Calculated properties

r2SCAN on r2SCAN+rVV10 geometries gives an O atom (in C2H6GaO3; bonded to O and C) of the adsorbed product of the step O-GaMe2* + O3 → O-GaMe(OOOMe)* (earlier: GaMe3 binds at O-H and loses Me as CH4) on hydroxylated β-Ga2O3(010), with 5.8 terminal OH and 5.8 bridging OH per nm² (coverage 0.73 per nm²) (remark: the product may have lower forms; less sure, as electrons probably drifted into a level that the hole pulls down) a Bader charge of O (with the core hole, counting its charge) of -0.30 e and an adsorbate's gain of Bader electrons with the core hole (which overstates the charge transfer) of 0.20.

r2SCAN on r2SCAN+rVV10 geometries gives a surface O atom (bonded to O and 3 La; 2.3 Å below the adsorbate-free surface's top heavy atom; one of 2 alike) beside reacted H2O2 (split into 2 × OH (on La)) on bare hexagonal La2O3(0001) (coverage 0.83 per nm²) (remark: other products may be lower; a little less sure, as it converged slowly) a Bader charge of O (with the core hole, counting its charge) of -0.44 e.

r2SCAN meta-GGA predicts that a Sr–Cu defect pair ($\mathrm{Sr_{Hf}}$–$\mathrm{Cu_{i}}$) in m-hafnium oxide (charge -1) has a Bader charge of O (one atom 2.8 Å from the defect's centre) of -1.35 e, a Bader charge of Hf (one atom 3.1 Å from the defect's centre) of 2.56 e, a Bader charge of O (one atom 3.1 Å from the defect's centre) of -1.36 e, a Bader charge of O (one atom 3.2 Å from the defect's centre) of -1.30 e, a Bader charge of O (one atom 3.4 Å from the defect's centre) of -1.34 e and a Bader charge of O (one atom 3.5 Å from the defect's centre) of -1.31 e.

r2SCAN on r2SCAN+rVV10 geometries predicts that an O atom (in a molecule with no bond to the surface; bonded to C; one of 6 alike) of intact adsorbed dicobalt hexacarbonyl tert-butylacetylene on hydroxylated alpha-phase Al$_2$O$_3$ (0001) with 15.3 × 10¹⁴ bridging OH groups per cm² (coverage 0.73 per nm²) (remark: less sure, as electrons probably drifted into a level that the hole pulls down) has a Bader charge of O (with the core hole, counting its charge) of -0.69 e and an adsorbate's gain of Bader electrons with the core hole (which overstates the charge transfer) of 0.06.

r2SCAN on r2SCAN+rVV10 geometries gives a surface O atom (bonded to H and Si, and to Sn of the adsorbate; donating an H bond to O; level with the adsorbate-free surface's top heavy atom) beside intact adsorbed SnCl2 on α-cristobalite SiO2(101) with 4.9 single silanols per nm² (coverage 0.61 per nm²) a Bader charge of O (ground state) of -1.49 e and a Bader charge of O (with the core hole, counting its charge) of -0.92 e.

r2SCAN on r2SCAN+rVV10 geometries gives an O atom (in C12H10Co2O6; bonded to C; one of 5 alike) of reacted dicobalt hexacarbonyl tert-butylacetylene (rearranged) on monoclinic ZrO$_2$($\bar{1}$11) hydroxylated to 4.5 bridged OH groups/nm² (coverage 0.75 per nm²) (remark: other products may be lower; less sure, as electrons probably drifted into a level that the hole pulls down) a Bader charge of O (with the core hole, counting its charge) of -0.71 e and an adsorbate's gain of Bader electrons with the core hole (which overstates the charge transfer) of 0.12.

r2SCAN meta-GGA gives an Al–Ti defect pair ($\mathrm{Al_{Zr}}$–$\mathrm{Ti_{Hf}}$) in ordered Hf$_{0.5}$Zr$_{0.5}$O$_2$ [Pc, No. 7] (polar orthorhombic phase, Hf and Zr in alternate (001) planes, charge -1, atom: O with 1 Ti at 1.89 Å, 1 Zr at 2.06 Å and 1 Hf at 2.17 Å, 1.9 Å from the defect) a Bader charge of O (ground state) of -1.22 e and a change in the Bader charge of O (from the perfect crystal) of 0.12 e.

r2SCAN meta-GGA predicts that B on Si's site next to Si on Hf's site in HfSiO4 [I41/amd] (charge -1) has a Bader charge of O (one atom 3.1 Å from the defect's centre) of -1.48 e, a Bader charge of Hf (one atom 3.2 Å from the defect's centre) of 2.72 e, a Bader charge of Hf (one atom 4.0 Å from the defect's centre) of 2.73 e, a Bader charge of O (mean over 2 atoms 4.3 Å from the defect's centre) of -1.47 e, a Bader charge of Si (one atom 5.0 Å from the defect's centre) of 3.19 e and a Bader charge of O (one atom 6.2 Å from the defect's centre) of -1.46 e.